DFT results

Task: estimate the RPA@r2SCAN on r2SCAN+rVV10 geometries result for ZnO in the B4 (wurtzite) structure ((0001) film at +2% biaxial strain, uniform polarization reversal through the layered hexagonal structure) (remark: not checked against measurements).
Answer: activation barrier for ferroelectric switching 172.6 meV per formula unit

Q: What does r²SCAN give for polar o-Hf0.5Zr0.5O2 with 6.25% of the cations replaced by Ga and 1.56% of the O sites left vacant as compensation (stress-free, one quasi-random Hf15Zr15Ga2O63 cell, uniform polarization reversal with the polar and spacer layers swapping roles) (remark: not checked against measurements)?
A: The activation barrier for ferroelectric switching is 41.3 meV per formula unit, the end-point energy difference of the switching path (final minus initial) at fixed dopant arrangement is 20.6 meV per formula unit and the spontaneous polarisation along c, taken as half the switched charge is 42.9 μC/cm².

Task: estimate the LDA result for Be-substituted wurtzite ZnO (50% cation-site substitution) (stress-free, one quasi-random Zn24Be24O48 cell, lowest unconstrained path found for polarization reversal in 48 formula units) (remark: not checked against measurements).
Answer: activation barrier for ferroelectric switching 45.1 meV per formula unit

Q: What does LDA give for wurtzite GaN in which Zn replaces 4.17% of the cations and O replaces 4.17% of the anions (stress-free, one quasi-random Ga46Zn2N46O2 cell, lowest unconstrained path found for polarization reversal in 48 formula units) (remark: not checked against measurements)?
A: The activation barrier for ferroelectric switching is 118.1 meV per formula unit.

Task: estimate the r2SCAN+rVV10 result for polar o-HfO2 with 18.8% of the cations replaced by In and 4.69% of the O sites left vacant as compensation (stress-free, one quasi-random Hf26In6O61 cell, uniform polarization reversal with the polar and spacer layers swapping roles) (remark: not checked against measurements).
Answer: activation barrier for ferroelectric switching 50.4 meV per formula unit, end-point energy difference of the switching path (final minus initial) at fixed dopant arrangement 39.2 meV per formula unit and spontaneous polarisation along c, taken as half the switched charge 42.6 μC/cm²

Q: What does PBEsol give for polar o-Hf0.5Zr0.5O2 with 6.25% of the cations replaced by Al and 1.56% of the O sites left vacant as compensation ((001) film at 0% biaxial strain, one quasi-random Hf15Zr15Al2O63 cell, uniform polarization reversal through the tetragonal structure) (remark: not checked against measurements; the tetragonal structure is distorted)?
A: The activation barrier for ferroelectric switching is 45.3 meV per formula unit, the end-point energy difference of the switching path (final minus initial) at fixed dopant arrangement is 34.1 meV per formula unit and the spontaneous polarisation along c, taken as half the switched charge is 44.8 μC/cm².

Q: What does HSE06 on r2SCAN+rVV10 geometries give for wurtzite GaN with Y on 8.33% of the cation sites ((0001) film at +3% biaxial strain, one quasi-random Ga44Y4N48 cell, uniform polarization reversal through the layered hexagonal structure) (remark: not checked against measurements)?
A: The activation barrier for ferroelectric switching is 381.6 meV per formula unit.

Q: What does HSE06 on r2SCAN+rVV10 geometries give for polar o-ZrO2 with 3.12% of the cations replaced by Ca and 1.56% of the O sites left vacant as compensation ((001) film at -1% biaxial strain, one quasi-random Zr31CaO63 cell, lowest unconstrained path found for polarization reversal in 32 formula units) (remark: not checked against measurements)?
A: The activation barrier for ferroelectric switching is 26.7 meV per formula unit.

Task: estimate the PBEsol result for zinc- and silicon-codoped wurtzite AlN, with 8.33% and 8.33% of cation sites occupied, respectively ((0001) film at -3% biaxial strain, one quasi-random Al40Zn4Si4N48 cell, lowest unconstrained path found for polarization reversal in 48 formula units) (remark: not checked against measurements).
Answer: activation barrier for ferroelectric switching 95.8 meV per formula unit

Task: estimate the r²SCAN result for La-substituted wurtzite AlN (8.33% cation-site substitution) ((0001) film at +3% biaxial strain, one quasi-random Al44La4N48 cell, uniform polarization reversal through the layered hexagonal structure) (remark: not checked against measurements).
Answer: activation barrier for ferroelectric switching 270.2 meV per formula unit, end-point energy difference of the switching path (final minus initial) at fixed dopant arrangement 1.0 meV per formula unit and spontaneous polarisation along c, taken as half the switched charge 113.3 μC/cm²

Q: What does r2SCAN+rVV10 give for zinc- and titanium-codoped wurtzite AlN, with 16.7% and 16.7% of cation sites occupied, respectively (stress-free, one quasi-random Al32Zn8Ti8N48 cell, uniform polarization reversal through the layered hexagonal structure) (remark: not checked against measurements)?
A: The activation barrier for ferroelectric switching is 153.7 meV per formula unit, the end-point energy difference of the switching path (final minus initial) at fixed dopant arrangement is -2.4 meV per formula unit and the spontaneous polarisation along c, taken as half the switched charge is 128.8 μC/cm².

Task: estimate the r²SCAN result for La-substituted wurtzite Al0.75Sc0.25N (16.7% cation-site substitution) ((0001) film at +2% biaxial strain, one quasi-random Al28Sc12La8N48 cell, uniform polarization reversal through the layered hexagonal structure) (remark: not checked against measurements).
Answer: activation barrier for ferroelectric switching 225.0 meV per formula unit, end-point energy difference of the switching path (final minus initial) at fixed dopant arrangement -5.3 meV per formula unit and spontaneous polarisation along c, taken as half the switched charge 93.5 μC/cm²

Task: estimate the LDA result for polar orthorhombic (Pca21) Hf0.5Zr0.5O2 with La on 6.25% of the cation sites, Si on 3.12% of the cation sites and compensating vacancies on 1.56% of the O sites (stress-free, one quasi-random Zr15Hf14La2SiO63 cell, uniform polarization reversal through the tetragonal structure) (remark: not checked against measurements; includes an atom's hop to another site).
Answer: activation barrier for ferroelectric switching 27.6 meV per formula unit, end-point energy difference of the switching path (final minus initial) at fixed dopant arrangement -11.9 meV per formula unit and spontaneous polarisation along c, taken as half the switched charge 48.0 μC/cm²

Q: What does r2SCAN+rVV10 give for V-substituted orthorhombic Pca2_1 ZrO2 (V on 12.5% of cation sites) compensated by vacancies on 3.12% of cation sites (stress-free, one quasi-random Zr27V4O64 cell, uniform polarization reversal through the tetragonal structure) (remark: not checked against measurements; the tetragonal structure is distorted)?
A: The activation barrier for ferroelectric switching is 70.3 meV per formula unit, the end-point energy difference of the switching path (final minus initial) at fixed dopant arrangement is 46.5 meV per formula unit and the spontaneous polarisation along c, taken as half the switched charge is 38.3 μC/cm².

Task: estimate the PBEsol result for zinc- and vanadium-codoped wurtzite AlN, with 25% and 12.5% of cation sites occupied, respectively (stress-free, one quasi-random Al30Zn12V6N48 cell, uniform polarization reversal through the layered hexagonal structure) (remark: not checked against measurements).
Answer: activation barrier for ferroelectric switching 153.2 meV per formula unit and end-point energy difference of the switching path (final minus initial) at fixed dopant arrangement -3.8 meV per formula unit

Task: estimate the r²SCAN result for polar o-ZrO2 with 3.12% of the cations replaced by Mg and 1.56% of the O sites left vacant as compensation ((111) film at -1% biaxial strain, one quasi-random Zr31MgO63 cell, uniform polarization reversal with oxygen crossing the cation planes, through Pbcm) (remark: not checked against measurements).
Answer: activation barrier for ferroelectric switching 131.3 meV per formula unit, end-point energy difference of the switching path (final minus initial) at fixed dopant arrangement 0.3 meV per formula unit and spontaneous polarisation along c, taken as half the switched charge 65.9 μC/cm²

Q: What does r2SCAN+rVV10 give for polar orthorhombic (Pca21) ZrO2 with Ge on 6.25% of the cation sites ((001) film at -1% biaxial strain, one quasi-random Zr30Ge2O64 cell, uniform polarization reversal with the polar and spacer layers swapping roles) (remark: not checked against measurements)?
A: The activation barrier for ferroelectric switching is 18.5 meV per formula unit, the end-point energy difference of the switching path (final minus initial) at fixed dopant arrangement is 0.0 meV per formula unit and the spontaneous polarisation along c, taken as half the switched charge is 47.0 μC/cm².

Task: estimate the LDA result for polar orthorhombic (Pca21) ZrO2 with Al on 6.25% of the cation sites, Ga on 6.25% of the cation sites and compensating vacancies on 3.12% of the O sites (stress-free, one quasi-random Zr28Al2Ga2O62 cell, lowest unconstrained path found for polarization reversal in 32 formula units) (remark: not checked against measurements; the polar phase is strongly distorted; the saddle is unconfirmed).
Answer: activation barrier for ferroelectric switching 48.6 meV per formula unit

Task: estimate the PBEsol result for Y,Sc-codoped polar orthorhombic (Pca2_1) Hf0.5Zr0.5O2 with Y on 6.25% and Sc on 6.25% of the cation sites and compensating vacancies on 3.12% of the O sites (stress-free, one quasi-random Hf14Zr14Y2Sc2O62 cell, lowest unconstrained path found for polarization reversal in 32 formula units) (remark: not checked against measurements; the polar phase is strongly distorted; its saddle is one of uniform reversal).
Answer: activation barrier for ferroelectric switching 17.3 meV per formula unit

Q: What does LDA give for Y-substituted wurtzite Al0.67Sc0.33N (8.33% cation-site substitution) ((0001) film at -2% biaxial strain, one quasi-random Al28Sc16Y4N48 cell, uniform polarization reversal through the layered hexagonal structure) (remark: not checked against measurements)?
A: The activation barrier for ferroelectric switching is 276.0 meV per formula unit and the end-point energy difference of the switching path (final minus initial) at fixed dopant arrangement is 6.1 meV per formula unit.

Task: estimate the r²SCAN result for wurtzite AlN with Gd on 33.3% of the cation sites ((0001) film at +2% biaxial strain, one quasi-random Al32Gd16N48 cell, uniform polarization reversal through the layered hexagonal structure) (remark: not checked against measurements).
Answer: activation barrier for ferroelectric switching 278.4 meV per formula unit and end-point energy difference of the switching path (final minus initial) at fixed dopant arrangement 1.3 meV per formula unit

Q: What does PBEsol give for La-substituted wurtzite GaN (16.7% cation-site substitution) ((0001) film at -1% biaxial strain, one quasi-random Ga40La8N48 cell, lowest unconstrained path found for polarization reversal in 48 formula units) (remark: not checked against measurements)?
A: The activation barrier for ferroelectric switching is 73.5 meV per formula unit.

Q: What does HSE06 on r2SCAN+rVV10 geometries give for Ga-substituted wurtzite Al0.75Sc0.25N (16.7% cation-site substitution) ((0001) film at +1% biaxial strain, one quasi-random Al28Sc12Ga8N48 cell, uniform polarization reversal through the layered hexagonal structure) (remark: not checked against measurements)?
A: The activation barrier for ferroelectric switching is 267.1 meV per formula unit.

Q: What does LDA give for polar orthorhombic (Pca21) Hf0.5Zr0.5O2 with Ga on 6.25% of the cation sites and compensating vacancies on 1.56% of the O sites ((001) film at +1% biaxial strain, one quasi-random Hf15Zr15Ga2O63 cell, uniform polarization reversal with the polar and spacer layers swapping roles) (remark: not checked against measurements)?
A: The activation barrier for ferroelectric switching is 31.0 meV per formula unit, the end-point energy difference of the switching path (final minus initial) at fixed dopant arrangement is 19.8 meV per formula unit and the spontaneous polarisation along c, taken as half the switched charge is 45.6 μC/cm².

Q: What does HSE06 on r2SCAN+rVV10 geometries give for Mg-substituted wurtzite ZnO (50% cation-site substitution) ((0001) film at -3% biaxial strain, one quasi-random Zn24Mg24O48 cell, uniform polarization reversal through the layered hexagonal structure) (remark: not checked against measurements)?
A: The activation barrier for ferroelectric switching is 390.7 meV per formula unit.

Task: estimate the HSE06 on r2SCAN+rVV10 geometries result for polar o-Hf0.5Zr0.5O2 with 3.12% of the cations replaced by Ca and 1.56% of the O sites left vacant as compensation ((001) film at +2% biaxial strain, one quasi-random Zr16Hf15CaO63 cell, lowest unconstrained path found for polarization reversal in 32 formula units) (remark: not checked against measurements; the path passes a structure below both polar states; its saddle is one of uniform reversal).
Answer: activation barrier for ferroelectric switching 7.8 meV per formula unit

Q: What does r²SCAN give for polar o-ZrO2 with 3.12% of the cations replaced by Sr and 1.56% of the O sites left vacant as compensation ((001) film at -1% biaxial strain, one quasi-random Zr31SrO63 cell, uniform polarization reversal through the tetragonal structure) (remark: not checked against measurements)?
A: The activation barrier for ferroelectric switching is 39.6 meV per formula unit, the end-point energy difference of the switching path (final minus initial) at fixed dopant arrangement is 27.2 meV per formula unit and the spontaneous polarisation along c, taken as half the switched charge is 49.6 μC/cm².

Q: What does HSE06 on r2SCAN+rVV10 geometries give for wurtzite GaN doped with Si (6.25% of cation sites), charge-compensated by cation vacancies (2.08% of cation sites) (stress-free, one quasi-random Ga44Si3N48 cell, uniform polarization reversal through the layered hexagonal structure) (remark: not checked against measurements)?
A: The activation barrier for ferroelectric switching is 460.3 meV per formula unit.

Q: What does r2SCAN+rVV10 give for Y,Si-codoped polar orthorhombic (Pca2_1) ZrO2 with Y on 12.5% and Si on 6.25% of the cation sites and compensating vacancies on 3.12% of the O sites (stress-free, one quasi-random Zr26Y4Si2O62 cell, uniform polarization reversal with oxygen crossing the cation planes, through Pbcm) (remark: not checked against measurements)?
A: The activation barrier for ferroelectric switching is 171.6 meV per formula unit, the end-point energy difference of the switching path (final minus initial) at fixed dopant arrangement is 30.8 meV per formula unit and the spontaneous polarisation along c, taken as half the switched charge is 76.5 μC/cm².

Q: What does HSE06 on r2SCAN+rVV10 geometries give for polar o-HfO2 with 3.12% of the cations replaced by Mg and 1.56% of the O sites left vacant as compensation ((111) film at -1% biaxial strain, one quasi-random Hf31MgO63 cell, lowest unconstrained path found for polarization reversal in 32 formula units) (remark: not checked against measurements)?
A: The activation barrier for ferroelectric switching is 28.9 meV per formula unit.

Task: estimate the LDA result for Ca-substituted wurtzite Al0.75Sc0.25N, 6.25% on cation sites, with 2.08% of N sites vacant to compensate (stress-free, one quasi-random Al33Sc12Ca3N47 cell, lowest unconstrained path found for polarization reversal in 48 formula units) (remark: not checked against measurements).
Answer: activation barrier for ferroelectric switching 64.7 meV per formula unit

Q: What does r²SCAN give for polar orthorhombic (Pca21) HfO2 ((111) film at -2% biaxial strain, uniform polarization reversal through the tetragonal structure) (remark: not checked against measurements)?
A: The activation barrier for ferroelectric switching is 64.4 meV per formula unit and the spontaneous polarisation along c, taken as half the switched charge is 56.1 μC/cm².